Simulation summary

compound & symmetry & system & functional & mean radial displacement of the defect's first coordination shell (positive outward) [Å] & largest displacement of a host atom [Å] \\
\hline
ordered Ge$_{0.5}$Si$_{0.5}$O$_{2}$ & C222$_{1}$, No. 20 & neutral vacancy on the O sublattice (site 1 of 2), 24-atom cell & DFT-PBEsol & -0.283 & 0.474 \\